Simulation summary

We ran rev-vdW-DF2//r²SCAN+rVV10 on the reaction O-H* + Hf(NMe2)4 → O-Hf(NMe2)3* + HNMe2 (Hf(NMe2)4 = tetrakis(dimethylamido)hafnium) at a full inhibitor layer of (dimethylamino)trimethylsilane (bound by SiMe3(NMe2) + H* → SiC3H9* + C2H7N; 2.5 per nm²), less one molecule per cell, on amorphous HfO2 with 6.7 OH/nm² (lateral cell area: 1.19 nm²) (remark: not checked against measurements; one patch of a glass that a learned potential made) and found that its E(adsorbed products) − E(separated reactants) is -1.00 eV and its ΔE_rxn (separated reactants → separated products) is -1.15 eV.

When an O atom (bonded to 2 In and 2 Zn; 3.09 Å from the defect) at interstitial H (charge +1; as a hydroxyl; nearest metals In at 2.5 Å, Zn at 2.7 Å, In at 2.8 Å, Ga at 2.9 Å and In at 3.1 Å) in a-InGaZnO (In:Ga:Zn = 2:1:2) is calculated with HSE06 on r²SCAN geometries (remark: such values missed their lab check; a learned potential made the glass), the C_Q(¹⁷O) is -2.86 MHz.

When Ru(cyclo[C(CH(CH3)2)CHCHC(CH2)CHCH])(chd) adsorbed on Ru(0001) (chd: 1,3-cyclohexadiene) is calculated with r²SCAN+rVV10//rev-vdW-DF2 (remark: the same calculation in rev-vdW-DF2 missed its lab check), the reaction energy of formation from solid ruthenium, gaseous CH4 and gaseous H2 is 13.11 eV.

We ran HSE06 on r²SCAN geometries on an O atom (bonded to 3 Ga; 3.07 Å from the defect) at interstitial H (charge +1; as a hydroxyl; nearest metals Ga at 2.3 Å, Ga at 2.3 Å, Ga at 2.8 Å, Ga at 2.8 Å and Ga at 3.2 Å) in amorphous Ga2O3 (remark: such values missed their lab check; a learned potential made the glass) and found that its C_Q(¹⁷O) is 5.92 MHz.